DFT results

* Mg4InPTe4 in P21: a search for surface states (r2SCAN) (remark: may differ on a face or cut of like energy) theoretical reach of empty surface states into the gap 0.00 eV, theoretical reach of filled surface states into the gap 0.15 eV, theoretical part of the gap that surface states fill 0.15 eV
* Be3TeSe2 in #9: a search for surface states (r2SCAN+rVV10) (remark: may differ on a face or cut of like energy) theoretical reach of empty surface states into the gap 0.31 eV, theoretical reach of filled surface states into the gap 0.00 eV, theoretical part of the gap that surface states fill 0.31 eV
* cadmium aluminum telluride (CdAl2Te4) in #7: a search for surface states (r2SCAN+rVV10) theoretical reach of empty surface states into the gap 0.12 eV, theoretical reach of filled surface states into the gap 0.36 eV, theoretical part of the gap that surface states fill 0.48 eV
* PoO(TeO3) in C2/c: a search for surface states (r2SCAN+rVV10) (remark: may differ on a face or cut of like energy) theoretical reach of empty surface states into the gap 0.01 eV, theoretical reach of filled surface states into the gap 0.01 eV, theoretical part of the gap that surface states fill 0.02 eV
* Zn3N2 in Ia-3: a search for surface states (r2SCAN) theoretical reach of empty surface states into the gap 0.00 eV, theoretical reach of filled surface states into the gap 0.00 eV, theoretical part of the gap that surface states fill 0.00 eV
* gallium aluminum nitride (GaAlN2) in #33: a search for surface states (r2SCAN) (remark: may differ on a face or cut of like energy) theoretical reach of empty surface states into the gap 0.56 eV, theoretical reach of filled surface states into the gap 0.34 eV, theoretical part of the gap that surface states fill 0.90 eV
* TeSe3O in #1: a search for surface states (r2SCAN+rVV10) (remark: a learned potential puts a cut that couldn't be used 0.14 J/m² lower) theoretical reach of empty surface states into the gap 0.22 eV, theoretical reach of filled surface states into the gap 0.36 eV, theoretical part of the gap that surface states fill 0.58 eV
* GaInZnP4H4 in #7: a search for surface states (r2SCAN) theoretical reach of empty surface states into the gap 0.18 eV, theoretical reach of filled surface states into the gap 0.16 eV, theoretical part of the gap that surface states fill 0.34 eV
* BeSrPF in #129: a search for surface states (r2SCAN) theoretical reach of empty surface states into the gap 0.00 eV, theoretical reach of filled surface states into the gap 0.04 eV, theoretical part of the gap that surface states fill 0.04 eV
* indium aluminum phosphide (InAlP2) in #31: a search for surface states (r2SCAN) (remark: may differ on a face or cut of like energy) theoretical reach of empty surface states into the gap 0.15 eV, theoretical reach of filled surface states into the gap 0.00 eV, theoretical part of the gap that surface states fill 0.15 eV
* BaPbS2 in C2/c: a search for surface states (r2SCAN+rVV10) theoretical reach of empty surface states into the gap 0.02 eV, theoretical reach of filled surface states into the gap 0.02 eV, theoretical part of the gap that surface states fill 0.03 eV
* ZnCdSi2As4 in #82: a search for surface states (r2SCAN) (remark: may differ on a face or cut of like energy) theoretical reach of empty surface states into the gap 0.52 eV, theoretical reach of filled surface states into the gap 0.00 eV, theoretical part of the gap that surface states fill 0.52 eV